compound; theory; remark; result
one Ta atom on free-standing monolayer 1H-MoSe2 with a vacancy of one Mo and three of its Se neighbours (cut from the upper face); RPBE on r²SCAN+rVV10 geometries; "not checked against measurements; a trap on the path costs more to leave; leaving the opening costs more"; "top-to-bottom penetration barrier (Eb) from the as-landed adsorbed state 0.88 eV; through-layer migration barrier for an atom landing on the lower face, relative to its landing site 1.28 eV"
Cs adatom on freestanding 1T-PtSe2 (monolayer) with an isolated Pt vacancy; r²SCAN+rVV10; not checked against measurements; "top-to-bottom penetration barrier (Eb) from the as-landed adsorbed state 2.40 eV; through-layer migration barrier for an atom landing on the lower face, relative to its landing site 2.68 eV"
single C atom on suspended graphene containing a Stone–Wales defect; RPBE-D3(0) on r²SCAN+rVV10 geometries; "r2SCAN+rVV10 missed the one such barrier measured; bonds of the sheet break open; a trap on the path costs more to leave; only between two bound sites, not for getting free; leaving the opening costs more; changing places with one of the sheet's atoms may be far easier; partly strain, at r2SCAN+rVV10's lattice constant"; activation energy for crossing the sheet from the site where it lands 0.49 eV
Cd/1T-PtS2 monolayer with one upper-face S monovacancy (one Cd atom, no substrate); HSE06+rVV10 on r²SCAN+rVV10 geometries; "not checked against measurements; assumes that the spin changes freely"; "top-to-bottom penetration barrier (Eb) from the as-landed adsorbed state 2.47 eV; through-layer migration barrier for an atom landing on the lower face, relative to its landing site 1.34 eV"
single Cr adatom on free-standing pristine monolayer 1H-WSe2 under 6% biaxial tensile strain; rev-vdW-DF2 on r²SCAN+rVV10 geometries; "not checked against measurements; the top is a crossing of two electronic states; a trap on the path costs more to leave"; permeation barrier across the sheet, referenced to the landing site 0.40 eV
one Pb atom on free-standing monolayer 1H-MoS2 with Re in place of one Mo; HSE06+rVV10 on r²SCAN+rVV10 geometries; "not checked against measurements; assumes that the spin changes freely"; permeation barrier across the sheet, referenced to the landing site 5.44 eV
one F atom on a free-standing trigonal-prismatic (1H) WSe2 monolayer with one missing Se in each face at the closest possible spacing; rev-vdW-DF2 on r²SCAN+rVV10 geometries; "r2SCAN+rVV10 missed the one such barrier measured; bonds of the sheet break open; only between two bound sites, not for getting free; leaving the opening costs more; partly strain, at r2SCAN+rVV10's lattice constant"; activation energy for crossing the sheet from the site where it lands 2.14 eV
Sr adatom on a free-standing 1T-HfSe2 monolayer with a nearest-neighbour Se divacancy across the layer, one vacancy in the top and one in the bottom face; RPBE on r²SCAN+rVV10 geometries; "not checked against measurements; the empty opening is metastable"; "permeation barrier across the sheet, referenced to the landing site 1.48 eV; barrier to cross the sheet from its most stable binding site 1.49 eV"